crystal, space group, case, functional, result
ZrN, P63/mmc, "(10-10) surface, 5.5 Å film", PBEsol, mean nearest-neighbor separation 2.189 Å; slab thickness between the outermost nuclei 3.936 Å; minimum interatomic distance 2.166 Å
Ge2SSe, P21/m, "sheet, 1 layer", rVV10, mean nearest-neighbor separation 2.503 Å; z_max − z_min of the atomic positions 2.674 Å; cell length a 3.886 Å; unit-cell parameter b 8.703 Å
monoclinic Ag1 Al1 Cl4, "C2/m, no. 12", "ultrathin sheet, 3 ML", PBE+D3(BJ), mean nearest-neighbor separation 2.389 Å; z_max − z_min of the atomic positions 14.10 Å; average layer-to-layer distance 5.673 Å
orthorhombic Bi2 Ca1(0 0 1) surface, "Cmcm, no. 63", 4.5 Å thin film, r2SCAN, mean nearest-neighbor separation 3.078 Å; slab thickness between the outermost nuclei 2.749 Å; minimum interatomic distance 2.950 Å
WC-type MoC(11-20) surface, -, 5.8 Å thin film, PBEsol, mean nearest-neighbor separation 2.078 Å; slab thickness between the outermost nuclei 4.125 Å; minimum interatomic distance 2.016 Å
trigonal Fe1 Mn1 Te2(11-20) surface, "P-3m1, no. 164", 8.3 Å thin film, PBE, mean nearest-neighbor separation 2.630 Å; slab thickness between the outermost nuclei 6.659 Å; minimum interatomic distance 2.601 Å
trigonal C1 Si3(11-20) surface, "P3m1, no. 156", 10.1 Å thin film, r2SCAN, mean nearest-neighbor separation 1.990 Å; slab thickness between the outermost nuclei 9.885 Å; minimum interatomic distance 1.814 Å
Co2ZrSi2, I4/mmm, "(100) surface, 5.6 Å film", PBEsol, mean nearest-neighbor separation 2.316 Å; slab thickness between the outermost nuclei 3.973 Å; minimum interatomic distance 2.163 Å
WMoSi4, P4/mmm, "(110) surface, 4.5 Å film", PBEsol, mean nearest-neighbor separation 2.520 Å; slab thickness between the outermost nuclei 2.610 Å; minimum interatomic distance 2.501 Å
1T-NiTe2(10-10) surface, "P-3m1, no. 164", 6.6 Å thin film, PBE, mean nearest-neighbor separation 2.542 Å; slab thickness between the outermost nuclei 5.292 Å; minimum interatomic distance 2.539 Å
1T-TiSSe, -, "ultrathin sheet, number of layers: 1", rev-vdW-DF2, mean nearest-neighbor separation 2.459 Å; z_max − z_min of the atomic positions 2.972 Å; cell length a 3.450 Å
orthorhombic F2 O1 Pb1 Sn1(1 0 0) surface, "Pmmn, no. 59", 15.9 Å thin film, PBEsol, mean nearest-neighbor separation 2.244 Å; slab thickness between the outermost nuclei 15.33 Å; minimum interatomic distance 2.093 Å